First-principles data

compound & symmetry & case & method & remark & result \\
\hline
Al$_3$Ta & I4/mmm & D0_22, uniaxial-stress compression along [110], lateral stresses relaxed to zero & r²SCAN & past the first instability in r2SCAN & energy increase ΔE over the unstrained state at 26% compressive strain 2516.8 meV per atom; energy increase ΔE over the unstrained state at 28% compressive strain 3134.9 meV per atom; energy increase ΔE over the unstrained state at 30% compressive strain 3867.3 meV per atom \\
decomposition of surface-bound CH$_2$CHC to surface-bound CHCHC and hydrogen adatom on Rh(100) & - & - & rev-vdW-DF2 & - & transition-state C–H bond length for the bond being broken 1.55 Å; ν$_{imag}$ of the transition state (magnitude, slab frozen) 793 cm⁻¹; q$_{ads}$(TS), net Bader charge -0.39 e; zero-point energy contribution to the forward activation barrier -0.14 eV \\
(101) surface of α-cristobalite SiO$_2$ with 4.9 Q³ silanols/nm² & - & band of the O-H stretch of hydrogen-bonded OH bonded to Si (one mode per cell) at the reacting site before the step O-HfCl3* + H2S → O-HfCl2(SH)* + HCl (earlier: HfCl4 binds at O-H and loses Cl as HCl), supercell cross-section 1.6 nm² & r²SCAN+rVV10 & not checked against measurements & infrared band strength per cell for out-of-plane polarisation 110 km/mol \\
shorted MIM capacitor with a wurtzite ZnO(0001) dielectric and Ag(111) electrodes & - & 8 cation layers thick, fcc Ag strained to match the film, abrupt interfaces, single domain & r²SCAN+rVV10 & not checked against measurements; sensitive to the k-mesh; a band edge is near the Fermi level in r2SCAN+rVV10, so carriers may spill into the film & D (mid-film) 83.4 μC cm⁻² \\
formation of [Zn(C$_2$H$_8$N$_2$)$_3$]²⁺ from [Zn(C$_2$H$_8$N$_2$)$_2$(H$_2$O)$_2$]²⁺ and C$_2$H$_8$N$_2$ with release of 2 H$_2$O in aqueous solution & - & ligand, in any protonation state: ethylenediamine & r²SCAN-D4/SMD//B3LYP-D4 with no outer waters & the same calculation in ωB97M-V/SMD missed its lab check; the method's mean absolute error on like measurements is 10.1 log units & log K for binding at 25 °C 7.4 \\
aminated monoclinic HfO2(001), with 3.8 bridging NH2 and 3.8 bridging OH per nm² & - & band of the bend of OH bonded to two Hf (the higher in wavenumber of 2 such; one mode per cell) at the reacting site after the step N-H* + SiMe3(NMe2) → N-SiMe3* + HNMe2, 1.1 nm² cell & r²SCAN+rVV10 & not checked against measurements; the product may have lower forms & infrared band strength per cell for out-of-plane polarisation 0.2 km/mol \\
4H-SiC & P63mc & Ge on Si's site next to O on C's site, 4H polytype, charge +1, spin 1/2, on the hexagonal site of C and the quasi-cubic site of Si, about Cs symmetry & HSE06 & - & total carbon spin population 0.23 electrons; total germanium spin population 0.43 electrons; total oxygen spin population 0.12 electrons; total silicon spin population 0.21 electrons \\
isolated Y atom on a single WSe$_2$ layer & - & - & GGA-PBEsol & the same calculation in r2SCAN+rVV10 missed its lab check on metal adatoms; a closer site of lower spin may have been missed & atomic adsorption energy with respect to the isolated atom (negative means binding) -1.869 eV \\